Calculated properties

With HSE06, we obtain for Cl-decorated O vacancy near the interface of amorphous Al2O3 on amorphous InGaZnO4 (0.7 Å into the a-InGaZnO4 from interface 2) (remark: one site in one model; not checked against measurements) an Eb(Cl) at constant q = +1 (vs. free Cl atom, Eb > 0 means bound) of 4.81 eV.

Calculations on a Si dangling bond (backed by two O and one Si) with added Cl near the interface of SiO2 on Si(110) (1.4 Å into the a-SiO2 from interface 1) with r2SCAN (remark: one site in one model; the site was built around H, so may be tight; a lower structure may be missing; not checked against measurements) yield an Eb(Cl) at constant q = 0 (vs. free Cl atom, Eb > 0 means bound) of 4.21 eV, a chlorine binding energy referenced to the free atom for a Fermi level at the silicon valence band edge (positive when bound) of 3.92 eV, an Eb vs. free Cl atom (EF at Si midgap, positive if bound) of 4.21 eV and a binding energy relative to an isolated Cl atom with the Fermi level at the Si conduction band minimum (positive = bound) of 4.21 eV.

With HSE06, we obtain for Cl-decorated O vacancy near the interface of amorphous HfO2 on amorphous In2O3 (2.0 Å into the a-HfO2 from interface 1) (remark: one site in one model; a lower structure may be missing; includes a wider rearrangement of the stack; not checked against measurements) a chlorine binding energy (positive when bound, relative to the free atom) for EF at the top of the valence band of amorphous In2O3 of 2.44 eV and a chlorine binding energy (positive when bound, relative to the free atom) for a midgap Fermi level in amorphous In2O3 of 1.42 eV.

With r2SCAN, we obtain for V_O + Cl near the interface of a-SiO2 on a-InGaZnO4 (model 2) (1.2 Å into the a-InGaZnO4 from interface 1) (remark: one site in one model; the defect moves or rebonds away from this site; a nearby site is lower; a lower structure may be missing; not checked against measurements) a chlorine binding energy (positive when bound, relative to the free atom) for EF at the top of the valence band of amorphous InGaZnO4 of 2.47 eV, a chlorine binding energy (positive when bound, relative to the free atom) for a midgap Fermi level in amorphous InGaZnO4 of 3.23 eV and an energy released on binding a free Cl atom, with the Fermi level at the conduction-band minimum of amorphous InGaZnO4 of 3.98 eV.